First-principles data

PBEsol on r2SCAN geometries gives the I1 stacking fault on (0001) in ZnO (P63mc) (under 2% tensile biaxial strain in the plane) (remark: not checked against measurements) a fault energy per unit area of 41.2 mJ/m².